First-principles data

[r2SCAN] non-crystalline La0.61Al0.39O0.61N0.59 (remark: a learned potential made the glass): ε_s = 23.3
[r2SCAN] non-crystalline ZrO2-Nb2O5 (molar ratio 78.8:21.2) (remark: a learned potential made the glass): ε_s = 21.4
[r2SCAN+rVV10] non-crystalline H34Si66 (2.132 g/cc) (remark: a learned potential made the glass): elastic modulus (E) = 81.0 GPa, average coordination number = 4.01, average bond distance = 2.323 Å, formation energy E_f = 0.212 eV atom⁻¹, p = 4.5 GPa
[r2SCAN+rVV10] amorphous Zn65Zr28Ga7 oxide (remark: a learned potential made the glass): density = 5.549 g/cm^3, elastic modulus (E) = 109 GPa, average coordination number of the cations = 4.85, average bond distance = 2.033 Å, formation energy E_f = -2.33 eV atom⁻¹
[r2SCAN+rVV10] non-crystalline SiO2-SrO-MgO (molar ratio 52:39:9) (remark: a learned potential made the glass): density = 3.475 g/cm^3, elastic modulus (E) = 70.3 GPa, average coordination number of the cations = 5.24, average bond distance = 2.164 Å, formation energy E_f = -3.18 eV atom⁻¹
[r2SCAN with HSE06's shift] amorphous Ti50La42Hf8 oxide (remark: a learned potential made the glass): calculated optical gap E_opt from Tauc extrapolation = 4.48 eV, refractive index n at λ = 633 nm = 2.177
[r2SCAN with HSE06's shift] non-crystalline Ge42S40Se18 (remark: a learned potential made the glass; this method failed a lab check: Tauc gap, between like materials): calculated optical gap E_opt from Tauc extrapolation = 1.51 eV
[r2SCAN+rVV10] non-crystalline As36S32Se32 (remark: a learned potential made the glass): density = 3.698 g/cm^3, elastic modulus (E) = 14.2 GPa, average coordination number = 2.36, average bond distance = 2.343 Å, formation energy E_f = -0.0369 eV atom⁻¹
[r2SCAN with HSE06's shift] non-crystalline Te64Ge20As16 (remark: a learned potential made the glass): refractive index n at λ = 1550 nm = 4.387
[r2SCAN with HSE06's shift] non-crystalline S83Ge17 (remark: a learned potential made the glass): refractive index n at λ = 1550 nm = 2.064
[r2SCAN with HSE06's shift] non-crystalline N50Si42O8 (2.878 g/cc) (remark: a learned potential made the glass; this method failed a lab check: refractive index): refractive index n at λ = 633 nm = 2.014
[r2SCAN with HSE06's shift] non-crystalline In2O3-ZnO-SnO2 (40.3 mol% ZnO and 15.8 mol% SnO2, balance In2O3) (remark: a learned potential made the glass): refractive index n at λ = 633 nm = 2.141
[r2SCAN with HSE06's shift] amorphous Al59Si24Hf17 oxide (remark: a learned potential made the glass): calculated optical gap E_opt from Tauc extrapolation = 6.11 eV, refractive index n at λ = 633 nm = 1.706
[r2SCAN] amorphous B69Mg21Si10 oxide (remark: a learned potential made the glass): ε_s = 5.05
[r2SCAN] non-crystalline Ge40Se34As26 (remark: a learned potential made the glass): ε_s = 18.6
[r2SCAN] amorphous La35Al33Hf32 oxide (remark: a learned potential made the glass): ε_s = 17.4